4H-carborundum in P6_3mc, hexagonal, Al on the Si site, 4H polytype, charge 0, spin 1/2, on the hexagonal site of Si, about C1 symmetry, nucleus: C with 3 Si at 1.85 to 1.86 Å and 1 Al at 1.99 Å, 3.23 Å from the atom with the most spin by HSE06 (remark: the cell is far too small for this state; sensitive to the k-mesh) → ¹³C hyperfine A-tensor eigenvalue closest to zero -2.33 MHz, A(¹³C) principal value (second largest in magnitude) -2.39 MHz, A(¹³C) principal value (largest in magnitude) 23.5 MHz, core-polarization contribution to the ¹³C isotropic hyperfine coupling constant -9.98 MHz
diamond (carbon), vacancy, charge -2, spin 1, about C3v symmetry, nucleus: C with 4 C at 1.50 to 1.56 Å, 1.5 Å from the atom with the most spin, mean of 6 alike by HSE06 → ¹³C hyperfine A-tensor eigenvalue closest to zero -5.59 MHz, A(¹³C) principal value (second largest in magnitude) -8.29 MHz, A(¹³C) principal value (largest in magnitude) -8.67 MHz, core-polarization contribution to the ¹³C isotropic hyperfine coupling constant 0.85 MHz
diamond cubic elemental silicon, defect pair of Zn on a lattice site and the C interstitial, charge -1, spin 1/2, about C2v symmetry, nucleus: C with 2 Si at 1.79 to 1.80 Å and 1 Zn at 1.94 Å, part of the defect and with the most spin by HSE06 (remark: a lower, rearranged state exists) → ¹³C hyperfine A-tensor eigenvalue closest to zero 6.84 MHz, A(¹³C) principal value (second largest in magnitude) 10.9 MHz, A(¹³C) principal value (largest in magnitude) 159 MHz, core-polarization contribution to the ¹³C isotropic hyperfine coupling constant -61.0 MHz
alpha-quartz silicon(IV) oxide in P3_221, trigonal, defect pair of C on the O site and the F interstitial, charge 0, spin 1/2, about C1 symmetry, nucleus: C with 1 F at 1.36 Å and 2 Si at 1.82 Å, part of the defect and with the most spin by HSE06 → ¹³C hyperfine A-tensor eigenvalue closest to zero 0.80 MHz, A(¹³C) principal value (second largest in magnitude) -2.36 MHz, A(¹³C) principal value (largest in magnitude) 222 MHz, core-polarization contribution to the ¹³C isotropic hyperfine coupling constant -84.6 MHz